When cubic La2AgSi (space group #225) is calculated with DFT (LDA), the near-Fermi-level density of states (DOS, window half-width ≈ 0.2 eV) is 0.923 states/eV per atom and the average Fermi velocity is 2.554 10⁵ m/s. When orthorhombic HfGe (space group #62) is calculated with DFT-PBEsol, the near-Fermi-level density of states (DOS, window half-width ≈ 0.2 eV) is 0.207 states/eV per atom.